Calculated properties

When Pt on W's site in amorphous Ru46W28N26 (mean over sites) is calculated with r2SCAN (remark: not checked against measurements; a learned potential made the glass; only 2 sites gave a value; sites were chosen for an easy hop of the host's atom), the E_bind to an adjacent W vacancy (> 0 for attraction) is -0.10 eV, the ΔE‡ for the hop into a neighboring W vacancy is 1.17 eV and the ΔQ relative to W self-diffusion (ΔE_m − E_b, vacancy mechanism, E_b > 0 for attraction) is -0.03 eV.
We ran RPBE on r2SCAN geometries on Y on W's site in amorphous W2C (mean over sites) (remark: not checked against measurements; a learned potential made the glass; sites were chosen for an easy hop of the host's atom) and found that its E_bind to an adjacent W vacancy (> 0 for attraction) is 0.69 eV.
When Ge on W's site in amorphous Ru46W28N26 (mean over sites) is calculated with RPBE on r2SCAN geometries (remark: not checked against measurements; a learned potential made the glass; only 1 site gave a value; sites were chosen for an easy hop of the host's atom), the E_bind to an adjacent W vacancy (> 0 for attraction) is -0.51 eV and the ΔQ relative to W self-diffusion (ΔE_m − E_b, vacancy mechanism, E_b > 0 for attraction) is 0.07 eV.
We ran r2SCAN on Nb_W in a-W₃₉Si₂₃N₃₈ (sample mean, one value per site) (remark: not checked against measurements; a learned potential made the glass; sites were chosen for an easy hop of the host's atom) and found that its E_bind to an adjacent W vacancy (> 0 for attraction) is -0.15 eV, its ΔE‡ for the hop into a neighboring W vacancy is 1.33 eV and its ΔQ relative to W self-diffusion (ΔE_m − E_b, vacancy mechanism, E_b > 0 for attraction) is -0.02 eV.
When Si_W in a-W₃₉Si₂₃N₃₈ (sample mean, one value per site) is calculated with r2SCAN (remark: not checked against measurements; a learned potential made the glass; only 2 sites gave a value; sites were chosen for an easy hop of the host's atom), the E_bind to an adjacent W vacancy (> 0 for attraction) is 0.13 eV and the ΔQ relative to W self-diffusion (ΔE_m − E_b, vacancy mechanism, E_b > 0 for attraction) is -0.67 eV.
When Cu_W in a-W₅₀Si₂₀N₃₀ (sample mean, one value per site) is calculated with RPBE on r2SCAN geometries (remark: not checked against measurements; a learned potential made the glass; some hops differ from the host atom's; only 2 sites gave a value; sites were chosen for an easy hop of the host's atom), the E_bind to an adjacent W vacancy (> 0 for attraction) is 0.08 eV.
We ran RPBE on r2SCAN geometries on Al on W's site in amorphous W39Si23N38 (mean over sites) (remark: not checked against measurements; a learned potential made the glass; some hops don't start from their lowest state; sites were chosen for an easy hop of the host's atom) and found that its E_bind to an adjacent W vacancy (> 0 for attraction) is 0.16 eV and its ΔQ relative to W self-diffusion (ΔE_m − E_b, vacancy mechanism, E_b > 0 for attraction) is -1.07 eV.
When Re_W in a-Ni₅₅W₄₅ (sample mean, one value per site) is calculated with PBEsol on r2SCAN geometries (remark: not checked against measurements; a learned potential made the glass; only 1 site gave a value; sites were chosen for an easy hop of the host's atom), the E_bind to an adjacent W vacancy (> 0 for attraction) is -0.01 eV and the ΔE‡ for the hop into a neighboring W vacancy is 1.05 eV.
When Pt_W in a-W₄N (sample mean, one value per site) is calculated with RPBE on r2SCAN geometries (remark: not checked against measurements; a learned potential made the glass; some hops don't start from their lowest state; sites were chosen for an easy hop of the host's atom), the E_bind to an adjacent W vacancy (> 0 for attraction) is 0.21 eV, the ΔE‡ for the hop into a neighboring W vacancy is 0.68 eV and the ΔQ relative to W self-diffusion (ΔE_m − E_b, vacancy mechanism, E_b > 0 for attraction) is -0.34 eV.
When Au_W in a-W₃₆Si₁₄N₅₀ (sample mean, one value per site) is calculated with PBEsol on r2SCAN geometries (remark: not checked against measurements; a learned potential made the glass; some hops differ from the host atom's; only 2 sites gave a value; sites were chosen for an easy hop of the host's atom), the E_bind to an adjacent W vacancy (> 0 for attraction) is 0.73 eV.